First-principles data

[PBE+D3] cubic K3Sb in Fm-3m, no. 225, at p = 2 GPa: computed band-gap energy = 1.28 eV [lab value: K3Sb (hexagonal, P63/mmc): band gap 1.1 eV (n-type photocathode)]
[PET-MAD-S 1.6 (machine-learned potential)] Cu2SnS3 in Cc, -1% biaxial strain in the (001) plane: energy relative to the unstrained structure = 1.743 meV per atom, mean in-plane stress (negative in compression) = -1.385 GPa